Calculated properties

## Al2AsSb [P1]
DFT-PBE results
unit-cell parameter a: 4.231 Å
b lattice parameter: 7.319 Å
c-axis length: 11.18 Å

## tetragonal MgPbO$_{2}$ [P4/nmm, #129]
DFT-PBEsol results
unit-cell parameter a: 3.979 Å
c-axis length: 9.101 Å

## ZnTe [F-43m], As substituting for Te, 25% As
DFT-PBE results
unit-cell parameter a: 6.034 Å
average nearest-neighbor distance at the 4-coordinate dopant site: 2.450 Å
per-atom volume change ΔV/V$_{0}$: -6.146 %

## Zr3VC4 [Pm-3m]
DFT (r2SCAN) results
unit-cell parameter a: 4.597 Å

## Ga4AlAs5 [Imm2]
DFT-PBEsol results
unit-cell parameter a: 4.028 Å
b lattice parameter: 20.11 Å
c-axis length: 5.682 Å
theoretical density: 4.909 g/cm3
average nearest-neighbor distance: 2.461 Å
minimum interatomic distance: 2.458 Å

## orthorhombic SnSi$_{7}$ [Amm2, #38], Bi dopant on a Sn site, 1/4 substitution
DFT (r2SCAN) results
unit-cell parameter a: 3.933 Å
b lattice parameter: 7.947 Å
c-axis length: 11.16 Å
average nearest-neighbor distance at the 4-coordinate dopant site: 2.629 Å
per-atom volume change ΔV/V$_{0}$: 0.316 %

## BaPCl [Cc]
DFT-PBEsol results
unit-cell parameter a: 9.180 Å
b lattice parameter: 4.739 Å
c-axis length: 9.191 Å
theoretical density: 3.826 g/cm3
average nearest-neighbor distance: 2.544 Å
lattice angle β of the conventional cell: 117.8 °

## NiPd, thin film exposing the (110) face, film thickness ~8 Å, {100}-oriented with respect to the parent cubic axes
DFT-PBEsol results
unit-cell parameter a: 3.555 Å
b lattice parameter: 3.767 Å
average nearest-neighbor distance: 2.526 Å
thickness t measured between outermost atomic centres: 5.729 Å